Crystal & Symmetry & Functional & Energy of the lowest direct exciton by G0W0 and the Bethe-Salpeter equation [eV] & Calculated binding energy of the exciton that the optical gap counts [eV] \\
\hline
SnNbO3F & P21/c & G0W0 with the Bethe-Salpeter equation (from r2SCAN) & 3.35 & 0.46 \\
orthorhombic Mg$_2$BeSi$_3$N$_6$ & Pna2$_1$, orthorhombic & G0W0 with the Bethe-Salpeter equation (from r2SCAN) & 6.80 & 0.44 \\